With GGA-PBE, we obtain for a Ni₃Ga₄(001) slab (space group C2/m) (film thickness 9.1 Å) a work function of 4.29 eV. Calculations on a (001)-oriented film of CuAuSn (t ≈ 13 Å, outermost Sn atoms replaced with In) with PW91 yield a work function of 4.29 eV. With r²SCAN+SOC, we obtain for a LiAuO(100) slab (space group I4/mmm) (film thickness 9.2 Å) a work function of 6.06 eV. Calculations on the (11-20) surface of NiPt (space group P-6m2) (8.0 Å film) with r²SCAN yield a work function of 4.88 eV. With DFT-LDA, we obtain for a CaF2-type CoSi₂(111) slab (film thickness 18.4 Å) a work function of 5.26 eV. Measurements on CoSi2 (Fm-3m) find a work function of 4.62 eV (polycrystal). With DFT-LDA, we obtain for an isolated sheet of PbGa₂GeTe₂ (space group C2/m) (1 layer thick) a work function of 4.39 eV. Calculations on an isolated sheet of alpha-As (3-layer stack) with r²SCAN+D3(BJ) (remark: doubtful) yield a work function of 4.27 eV. Experimentally, As (R-3m) has a work function of 4.79 eV (photoelectric). With DFT-LDA, we obtain for a FeB-type TiB(001) slab (film thickness 4.5 Å) a work function of 4.09 eV.